Computed values

shorted metal-ferroelectric-metal structure of Pca2_1 Hf0.5Zr0.5O2(001) with Mo(110) as top and bottom electrodes, 8 cation planes thick, ordered alloy, at -1% biaxial strain, bcc Mo strained to fit the film, abrupt single-domain model, polarization counted from cubic fluorite, at the interface that the polarization points toward / r²SCAN+rVV10 (remark: not checked against measurements) / number of contacts from film O to electrode Mo, normalized by interface area: 9.0 per nm² / min. contact length (film O to electrode Mo): 2.05 Å / average O–Mo contact length (O in the film, Mo in the electrode): 2.13 Å / number of contacts from film Zr to electrode Mo, normalized by interface area: 14.2 per nm² / min. contact length (film Zr to electrode Mo): 2.82 Å / average Zr–Mo contact length (Zr in the film, Mo in the electrode): 3.21 Å
the gas-phase dissociative ionization e⁻ + TaMe2 → TaMe⁺ + CH3 + 2 e⁻ / ωB97M-V//ωB97X-D3(BJ) (remark: not checked against measurements) / thermodynamic threshold (T = 0 K): 10.05 eV
MoO(OH)Br2(a) + H(a) → MoOBr2(a) + H2O(a) step on a β-Mo2N(001) slab with both Mo and N in the terminating layer / rev-vdW-DF2 (remark: this method puts whole depositions too far uphill) / reaction energy at infinite separation of the adsorbed species: 1.54 eV
the reaction CH2C(O)CHNC* → CH2C(CH)O* + CN* on Cu(111) / rev-vdW-DF2 (remark: not checked against measurements) / reaction energy at infinite separation of the adsorbed species: 0.40 eV
monolayer Cl-terminated Si(111) (one Cl per top Si atom) after uptake of a further 5.2 Cl atoms per nm², 1.15 nm² supercell / r²SCAN+rVV10 (remark: a rebuilt layer, which a real surface needn't reach) / number of cleaved back bonds in the supercell: 15
elementary step NH3* + Cl* → NH2* + HCl* on Al/Ir-terminated IrAl(110) / rev-vdW-DF2 (remark: this method missed its lab check; a lower minimum lies just before the saddle) / Ea relative to separately adsorbed reactants: 1.37 eV
V adatom on a free-standing 1T-SnS2 monolayer with a nearest-neighbour S divacancy across the layer, one vacancy in the top and one in the bottom face / rev-vdW-DF2 on r²SCAN+rVV10 geometries (remark: not checked against measurements; may not be converged; assumes that the spin changes freely; a lower state that displaces an atom of the sheet isn't counted) / through-plane migration barrier across the sheet from the deepest site: 1.56 eV
antipolar orthorhombic (Pbca) Hf0.5Zr0.5O2 with S on 3.12% of the anion sites, fully relaxed, single Hf16Zr16O62S2 SQS / HSE06 on r²SCAN+rVV10 geometries (remark: not checked against measurements) / computed bandgap (counting any defect levels): 4.57 eV